| crystal | space group | case | theory | result |
|---|---|---|---|---|
| InRh$_{2}$La$_{2}$ | P4/mbm | r2SCAN structure | r2SCAN + spin-orbit coupling | areal ballistic conductance for transport normal to the (001) plane 0.374 ×10¹⁵ S/m²; areal ballistic conductance for transport normal to the (100) plane 0.238 ×10¹⁵ S/m²; areal ballistic conductance for transport normal to the (110) plane 0.238 ×10¹⁵ S/m²; areal ballistic conductance for transport normal to the (101) plane 0.360 ×10¹⁵ S/m²; areal ballistic conductance for transport normal to the (111) plane 0.345 ×10¹⁵ S/m² |
| GaPtLu | Pnma | r2SCAN structure, axes b < a < c | HSE | areal ballistic conductance for transport normal to the (111) plane 0.532 ×10¹⁵ S/m² |